1. rhombohedral Ga2SeS (R3m), 2D slab, 2 ML: LDA harmonic average of the effective mass of holes over crystal directions 2.819 m0
2. SrH2S2 (P-3m1), sheet, 4 layers: LDA harmonic average of the effective mass of holes over crystal directions 0.763 m0
3. tetragonal Na3BrI2 (I4/mmm): WC harmonic average of the effective mass of holes over crystal directions 0.917 m0
4. Al4N3P (Pm): r²SCAN harmonic average of the effective mass of holes over crystal directions 0.394 m0
5. rhombohedral RbICl6 (R-3m): r²SCAN harmonic average of the effective mass of holes over crystal directions 0.654 m0, median photon energy of the optical transitions 4.400 eV
6. ZnGa2S2TeSe (P1): PBEsol harmonic average of the effective mass of holes over crystal directions 0.300 m0, GH 25.40 GPa, Young's modulus (Voigt–Reuss–Hill average) 63.73 GPa, highest Γ-point phonon frequency of the simulation cell 340.0 cm-1, mixing energy relative to ZnGa2S2Te2 and ZnGa2S2Se2 in the P1 structure 4.003 meV/atom, Voigt-Reuss-Hill Poisson ratio ν_VRH 0.255
7. tetragonal LiZn2GaSe4 (I-42m): PBEsol+U harmonic average of the effective mass of holes over crystal directions 0.378 m0
8. rhombohedral RbNbO3 (R3m): LDA harmonic average of the effective mass of holes over crystal directions 1.743 m0
9. rhombohedral KIBr2 (R-3m): SCAN harmonic average of the effective mass of holes over crystal directions 2.084 m0
10. monoclinic InBiS (C2/m): optB88-vdW harmonic average of the effective mass of holes over crystal directions 0.198 m0
11. CsK2CdF5 (Immm): r2SCAN+SOC (remark: doubtful) harmonic average of the effective mass of holes over crystal directions 1.929 m0
12. monoclinic InAl3GaBP6 (Cm): PBEsol harmonic average of the effective mass of holes over crystal directions 0.292 m0, mixing energy relative to InGa4BP6 and InAl4BP6 in the Cm structure 0.264 meV/atom
13. monoclinic MgHg2Se3 (Cm): HSE06 harmonic average of the effective mass of holes over crystal directions 0.198 m0
14. rhombohedral CaZnAsH (R-3m): LDA harmonic average of the effective mass of holes over crystal directions 0.249 m0
15. monoclinic NbV3O10 (Pm): rVV10 harmonic average of the effective mass of holes over crystal directions 2.154 m0, GH 40.63 GPa, Young's modulus (Voigt–Reuss–Hill average) 107.2 GPa, highest Γ-point phonon frequency of the simulation cell 965.6 cm-1, Voigt-Reuss-Hill Poisson ratio ν_VRH 0.319, vL (polycrystal) 6.441 km/s
16. monoclinic Pb2Sn2Te3Se (Cm): rev-vdW-DF2 (remark: doubtful) harmonic average of the effective mass of holes over crystal directions 0.222 m0
17. orthorhombic Sr3AsSb (Pmmn): PBEsol+D3 harmonic average of the effective mass of holes over crystal directions 0.754 m0, GH 21.10 GPa, Young's modulus (Voigt–Reuss–Hill average) 53.34 GPa, Voigt-Reuss-Hill Poisson ratio ν_VRH 0.264, vL (polycrystal) 3.809 km/s, transverse sound velocity vt of the polycrystalline aggregate 2.157 km/s
18. monoclinic Cd3SSeTe (Cc): r2SCAN+D4 harmonic average of the effective mass of holes over crystal directions 0.319 m0
19. orthorhombic WMoTe4 (Cmm2), 2D slab, 3 ML: rev-vdW-DF2 (remark: doubtful) harmonic average of the effective mass of holes over crystal directions 0.517 m0
20. orthorhombic Na2LiBa3SbBi2 (Amm2): BEEF-vdW harmonic average of the effective mass of holes over crystal directions 0.201 m0, mixing energy relative to Na3Ba3SbBi2 and Li3Ba3SbBi2 in the P-62m structure -0.494 meV/atom
21. rhombohedral La4HfTi2O12 (R-3): PBEsol harmonic average of the effective mass of holes over crystal directions 1.183 m0, mixing energy relative to La4Ti3O12 and La4Hf3O12 in the R-3 structure 10.81 meV/atom
22. rhombohedral Mg2Zn3STe4 (R3m): r²SCAN harmonic average of the effective mass of holes over crystal directions 0.320 m0
23. orthorhombic Mg5BeNiO8 (Immm): r²SCAN (remark: doubtful) harmonic average of the effective mass of holes over crystal directions 2.632 m0
24. monoclinic Ac2SiI2 (C2/m): rev-vdW-DF2 (remark: doubtful) harmonic average of the effective mass of holes over crystal directions 0.390 m0
25. monoclinic HgPb2Br4 (C2/m): r2SCAN+rVV10 harmonic average of the effective mass of holes over crystal directions 0.329 m0
26. Mn2GeI6 (P-31m): r²SCAN (remark: not the ground state) harmonic average of the effective mass of holes over crystal directions 1.321 m0, maximum local spin moment 4.632 μ_B
27. monoclinic Sn4HfZr3S12 (Pm): PBEsol harmonic average of the effective mass of holes over crystal directions 0.617 m0, mixing energy relative to SnZrS3 and SnHfS3 in the Pnma structure 0.090 meV/atom
28. monoclinic InAl3P2SbAs (Cm): r²SCAN harmonic average of the effective mass of holes over crystal directions 0.256 m0, GH 40.02 GPa, Young's modulus (Voigt–Reuss–Hill average) 101.1 GPa, mixing energy relative to InAl3P2As2 and InAl3P2Sb2 in the Cm structure 0.249 meV/atom, Voigt-Reuss-Hill Poisson ratio ν_VRH 0.263, hardness (Vickers, empirical estimate) 6.044 GPa
29. CsMgBi (P4/nmm): r²SCAN harmonic average of the effective mass of holes over crystal directions 0.447 m0, GH 10.92 GPa, Young's modulus (Voigt–Reuss–Hill average) 27.12 GPa, c11 43.45 GPa, c12 5.79 GPa
30. orthorhombic CaSn2S5 (Pmmn), 2D slab, 3 ML: N12 harmonic average of the effective mass of holes over crystal directions 0.777 m0
31. tetragonal NaAgGaAlO4 (I-4): PBEsol (remark: doubtful) harmonic average of the effective mass of holes over crystal directions 2.426 m0
32. tetragonal Ga2GeTe (I-42d): HSEsol harmonic average of the effective mass of holes over crystal directions 0.115 m0